Q: What does r2SCAN+rVV10 give for K3AlS3 in No. 12?
A: The EFG tensor eigenvalue Vzz for Al is 2.08 ×10²¹ V/m², the electric field gradient asymmetry η at the aluminum nucleus is 0.63, the modulus of the aluminum nuclear quadrupole coupling e²Qq/h is 7.36 MHz and the Al NQR frequency ν_NQR (highest line) is 2.07 MHz.

Q: What does r2SCAN+rVV10 give for C24H10Cr2F4O10P2 in No. 2?
A: The EFG tensor eigenvalue Vzz for Cr is 3.39 ×10²¹ V/m², the electric field gradient asymmetry η at the chromium nucleus is 0.11, the modulus of the chromium nuclear quadrupole coupling e²Qq/h is 12.3 MHz, the Cr NQR frequency ν_NQR (highest line) is 6.16 MHz, the EFG tensor eigenvalue Vzz for P is -8.90 ×10²¹ V/m² and the electric field gradient asymmetry η at the phosphorus nucleus is 0.37.